Within HSE, Y8Te (P-62m) is found to have a density of states within about 0.4 eV of the Fermi level of 0.845 states/eV per atom.